Computed values

BaInO3 (Pm-3m); DFT (r2SCAN); largest atom-resolved magnetic moment: 0.33 Bohr magnetons; magnetic polarization J: 0.15 T; modulus of the electron spin polarization P(EF): 100 %; magnetic energy difference ΔE = E_other − EFM (lowest-energy other order): 20 meV per magnetic atom
Sn2Te3 (R-3m); r2SCAN+rVV10; modulus of rigidity: 8 GPa; elastic modulus: 23 GPa
C4H4N8 (P21/c); DD-r2SCANH; DD-r2SCANH minimum direct gap minus fundamental gap: 0.00 eV
Fe6Ge5 (C2/m); DFT (r2SCAN); heat of formation: 0.05 eV per atom
LiCr2Mo3O12 (P21/c); r2SCAN+U; heat of formation: -2.06 eV per atom
HgInAsSe (R3m), element: As; r2SCAN+rVV10; principal component of the electric field gradient at the arsenic nucleus: 2.31 10²¹ V/m²; field-gradient asymmetry (Vxx − Vyy)/Vzz at the As nucleus: 0.00; ⁷⁵As quadrupole coupling constant: 17.4 MHz; ν_NQR(⁷⁵As): 8.70 MHz
TiFeCoSi (F-43m); the RPA on formation and cohesion (on r2SCAN's orbitals) (remark: from hcp Ti and ferromagnetic hcp Co); RPA-calculated E_form: -0.486 eV per atom
ZnSiBi2 (I-42d), (102) surface; r2SCAN+rVV10; surface energy: 0.60 J m-2
CoNb2O6 (P42/mnm); DFT (r2SCAN); net magnetization: 0.00 μB/atom
Fe3Co7(31-2) surface (C2/m); DFT (r2SCAN); workfunction: 4.86 eV
VMoF6 (C2/m); DFT (r2SCAN); calculated Eg: 0.55 eV
TiSnSb (Fddd), (111) surface; DFT (r2SCAN); workfunction: 4.48 eV
CaB2C6 (Fmm2), gap: HSE06, wavelength: 589, thickness: 500; an independent-particle absorption spectrum (r2SCAN, shifted to HSE06's gap); calculated absorption onset relative to the band gap: 0.00 eV; index of refraction at 589 nm: 3.13; double refraction for 589 nm light: 1.882
Sb2OSe2 (C2/m), (100) surface; r2SCAN+rVV10; surface energy: 0.22 J m-2
LuCoAl (Amm2); DFT (r2SCAN) (remark: the magnetic order is undecided); largest atom-resolved magnetic moment: 1.65 Bohr magnetons; magnetic polarization J: 0.00 T; modulus of the electron spin polarization P(EF): 0.00 %; magnetic energy difference ΔE = E_other − EFM (lowest-energy other order): -2 meV per magnetic atom
Mg3Ni3MnO8 (R-3m); hybrid DFT (HSE06); net magnetization: 0.20 μB/atom
alpha-Al4SiC4(10-10) surface; DFT (r2SCAN); surface energy: 1.83 J m-2
Y3Ni (Pnma); DFT (r2SCAN); largest atom-resolved magnetic moment: 0.08 Bohr magnetons; magnetic polarization J: 0.08 T; modulus of the electron spin polarization P(EF): 3 %; magnetic energy difference ΔE = E_other − EFM (lowest-energy other order): 7 meV per magnetic atom
Ca2As (I4/mmm); the RPA on formation and cohesion (on r2SCAN's orbitals); RPA cohesive energy: 3.02 eV per atom
Mg2SnGeN4 (Pmn21); DFT (r2SCAN); heat of formation: -0.60 eV per atom
RbMnO4 (P21/c); r2SCAN+rVV10; net magnetization: 0.00 μB/atom
chalcopyrite AgAlSe2; DFT (r2SCAN); D_calc: 4.94 g/cm3; cohesive energy Ec: 3.62 eV per atom [observed: density = 5.07 g/cm³ (chalcopyrite, X-ray)]
Ti3Sn (Pm-3m); DFT-PBEsol; volume: 17.4 A^3/atom
half-Heusler ScPdBi (F-43m); DFT (r2SCAN); heat of formation: -0.91 eV per atom
Nb3Mn3C (Fd-3m), double counting: fixed, bands: pbesol, kelvin: 600; PBEsol+DMFT at 600 K with a fixed double counting; magnetic-ion PDOS normalized to the total DOS at the poorer DMFT gap edge (0 when the gap is absent or determined by a wide band): 0.00 %
KNa2ScI6 (R3); diffusion Monte Carlo on cohesion (with LDA's fixed nodes); diffusion Monte Carlo cohesive energy: 3.02 eV per atom
Ba2CdTe3(001) surface (Pnma); r2SCAN+rVV10; surface energy: 0.44 J m-2
ZrIrSi(101) surface (Pnma); DFT (r2SCAN); surface energy: 2.18 J m-2
Ca2Zr3O8 (C2/m); DFT (r2SCAN); heat of formation: -3.57 eV per atom
HfCo2B2(116) surface (I4/mmm), NM calculation; DFT (r2SCAN); surface energy: 2.97 J m-2
chalcopyrite MgSiP2 (I-42d); AFQMC on cohesion (against r2SCAN); AFQMC correction to the cohesive energy: 0.05 eV per atom
Ti2Si2O7(111) surface (C2/m); DFT (r2SCAN); surface energy: 1.14 J m-2